Within TM, HfZr2TiTe8 (space group P2/m) (remark: doubtful: it includes the strain energy of another functional's geometry) is found to have a formation energy per atom of -0.9 eV per atom.

Within PBEsol, Ga4CdSb4Se (space group R3m) ((0001) in-plane biaxial strain of -0.8%) is found to have a volume per atom of 28 Å3/atom.